Computed values

Calculations on an isolated pair of neutral Rh and Cs atoms (lowest electronic state found, spin-unrestricted) with scalar-relativistic r2SCAN yield an expectation value of S² (1.4 Å apart) of 0.00, an expectation value of S² (1.5 Å apart) of 0.00, an expectation value of S² (1.6 Å apart) of 0.00, an expectation value of S² (1.8 Å apart) of 0.00, an expectation value of S² (2 Å apart) of 0.00 and an expectation value of S² (2.2 Å apart) of 0.00.

Calculations on an isolated neutral Y–Y atom pair (lowest electronic state found, unrestricted calculation) with scalar-relativistic r2SCAN yield an expectation value of S² (2.2 Å apart) of 0.00, an expectation value of S² (2.4 Å apart) of 6.06 and an expectation value of S² (2.6 Å apart) of 6.02.